Calculated properties

## amorphous InGaZnO4 (cooled at 270 K/ps), O atom (bonded to 3 In and 1 Zn; 2.88 Å from the defect) at an O vacancy (charge +2; the missing O was bonded to 1 In, 1 Ga and 1 Zn; nearest metals In at 2.6 Å, Zn at 2.7 Å, Zn at 2.8 Å, Ga at 2.9 Å and In at 3.1 Å)
r2SCAN results
remark: not checked against measurements; a learned potential made the glass; includes a lasting rearrangement of the glass; without the cell's charged background, about 0.2 eV higher per unit of positive charge; with the core hole its sign may differ
initial-state O 1s core-level binding energy shift relative to the O average in the defect-free film: 0.35 eV
initial-state O 1s core-level shift (CLS) from the same atom's binding energy in the pristine structure: 0.34 eV

## gas-phase reaction W(CF3)Cl5 → WCl5 + CF3
a collision-limit estimate on PBE0-D3(BJ) results
remark: not checked against measurements; spin-orbit coupling is treated only roughly
upper-limit estimate of log10(k_∞ / s⁻¹) at T = 200 °C: 11.1
upper-limit estimate of log10(k_∞ / s⁻¹) at T = 300 °C: 12.5

## bare Mo(110) surface, reaction Mo(NMe2)4 → C8H23MoN4* + H* (by C-H scission; Mo(NMe2)4 = tetrakis(dimethylamido)molybdenum) at a full inhibitor layer of bis(dimethylamino)dimethylsilane (bound by SiMe2(NMe2)2 → SiC6H17N2* + ½ H2; 2.0 per nm²), 1.54 nm² cell, gas at 10 Pa
transition-state theory on r²SCAN+rVV10 results
remark: not checked against measurements; a product has no bond to the surface, and might desorb; the inhibitors move aside, over an unknown barrier; with estimated vibrations
log k_b (base 10, backward reaction, s⁻¹) at 250 °C: 1.9

## wet-etch step in which aqueous OH⁻ breaks the Si-O bond of the SiGe oxide model Si(OH)3-OGe(OH)3, 3 further explicit waters, etchant at 1 mol/L, associative path
ωB97M-V/SMD//B3LYP-D4 results
remark: this method missed its lab check; the change with temperature is unreliable
Δ‡G at 80 °C (greatest increase from the reactants or any preceding local minimum): 49.7 kJ mol⁻¹
lg(k/s⁻¹) per bond from Eyring theory at 80 °C and c(etchant) = 1 mol/L: 5.5

## loss of one H atom from adsorbed CH3CC to the Al/Ni-terminated NiAl(110) surface, leaving CH2CC* and H*
harmonic transition-state theory on r²SCAN+rVV10//rev-vdW-DF2 results
remark: the same calculation in rev-vdW-DF2 missed its lab check on barriers
lg(k_fwd/s⁻¹) at 200 °C: -0.3
lg(k_fwd/s⁻¹) at 300 °C: 1.9
lg(k_fwd/s⁻¹) at 400 °C: 3.4
log10 of the reverse rate coefficient in s⁻¹ per surface site at 300 °C, for unit coverages of the reacting species: 5.0

## gas-phase reaction Al(iBu)3 + HF → Al(iBu)2F + isobutane
ωB97M(2)//PBE0-D3(BJ) results
ΔH_298K for the reaction: -196.6 kJ mol⁻¹

## Σ59 (553)[1-10] symmetric tilt grain boundary in CsCl-type RhAl
LAK + Landauer transport results
remark: the same calculation in r2SCAN missed its lab check on pure metals' clean boundaries
RA product: 4.21 fΩ m²
mean electron reflection probability: 63.1 %
specific Landauer conductance (per unit area): 0.1498 ×10¹⁵ S/m²

## substitutional Cl impurity at a lattice site 1.9 Å beneath the (100) surface of Pd
RPBE on rescaled rev-vdW-DF2 geometries results
remark: the same calculation in rev-vdW-DF2 missed its lab check on pure metals; metastable, as the impurity lies over 1 eV lower away from the site
substitutional formation energy E_f (μ_Cl from gaseous HCl minus 1/2 H2, μ_Pd from bulk solid Pd): 2.59 eV
segregation energy relative to the equivalent site 3.9 Å below the surface (negative if this site is favored): 0.10 eV

## the reaction Al(N(CH3)2)3I* → Al(N(CH3)2)2I* + N(CH3)2* on Al-terminated θ-CuAl2(001)
r²SCAN+rVV10//rev-vdW-DF2 results
remark: the same calculation in rev-vdW-DF2 missed its lab check; DFT didn't follow the whole path
intrinsic activation energy of the surface step, from the adsorbed reactant: 0.75 eV

## hydroxylated β-Ga2O3(010) with 5.8 terminal and 5.8 bridging OH/nm², reaction O-GaEt2* + H2O → O-GaEt(OH)* + C2H6 (co-reactant's ligand exchange; following O-H* + GaEt3 → O-GaEt2* + C2H6; the grafted Ga is bonded to one O and one OH of the surface), 1.37 nm² cell
HSE06-D3(BJ)//r²SCAN+rVV10 results
remark: r2SCAN+rVV10 missed its lab check on barriers; a higher saddle may lie on the way; a lower path may exist; the barrier may be largely the molecule's release from another site
barrier height referenced to the adsorbed state: 1.48 eV
ΔE_TS with reactants at infinite separation as reference: 0.70 eV
E_b,rev referenced to the adsorbed products: 1.93 eV

## the gas-phase ion-pair formation e⁻ + MnI2 → MnI⁺ + I⁻ + e⁻
ωB97M-V//ωB97X-D3(BJ) results
remark: not checked against measurements
thermochemical threshold E_th(0 K): 7.84 eV

## (0001) surface of fluorinated α-Al2O3, 15.3 F atoms/nm², ligand transfer F* + HI → I* + HF, which hands I to a top Al atom (originally bonded to 3 O and 3 F), 1.37 nm² cell
r²SCAN+rVV10 results
remark: this method missed its lab check on barriers; a lower path may exist
E(TS) − E(adsorbed state): 3.66 eV
saddle-point energy relative to the separated reactants: 3.50 eV
backward barrier from an intermediate: 1.81 eV
overall energy barrier, desorption included (largest energy rise from any state to any later state): 3.66 eV